Simulation summary

| Crystal | System | Theory | Remark | log10 of the Cu(111)/SiO2 uptake rate ratio at 150 °C |
|---|---|---|---|---|
| clean Cu(111) vs. amorphous SiO2 with 4.1 OH/nm² | initial uptake of HfCl4 after the inhibitor acetic acid (100 Pa; a layer with a one-molecule gap in each cell wherever it stays), precursor pressure of 10 Pa | transition-state theory on optB88-vdW//r2SCAN+rVV10 (no better than guessing on published processes) | r2SCAN+rVV10 missed its lab check on sticking probabilities; first steps on ideal surfaces, not a film's selectivity; one patch of a glass that a learned potential made; the slab has a lower form; this approach missed its lab check on selectivity; uptake on Cu(111) is rough; uptake on SiO2 may be too low | 0.0 |